Simulation summary

Calculations on MgPdTeO6 in P312 with r2SCANh yield a magnetic moment per atom of 0.0 μB/atom.